Simulation summary

Crystal; Symmetry; Theory; Total magnetic moment per atom [μB/atom]
NbSCl; P-3m1; r²SCAN+D4; 0.00
Cs2TeS2; Imm2; r2SCAN; 0.00
LuRhF6; R-3; r2SCAN; 0.00
LiCo2FeO4; I-42m; r²SCAN+U; 0.12
NaGeBr3; R-3; r2SCAN; 0.00
Zn4Ge3Mo3O16; Pmc2_1; r²SCANh; 0.00
PbHg2S3; C2; HSE06+D3; 0.00
LiMgSn; P6_3/mmc; r²SCAN+rVV10; 0.00
CrIrPtBe; P4mm; PBEsol; 0.00
CaRh2O4; P2/m; r2SCAN; 0.00
Sn2TeCl2; C2/m; r²SCAN+rVV10; 0.00
ScCuAs2; P4/nmm; PBEsol; 0.00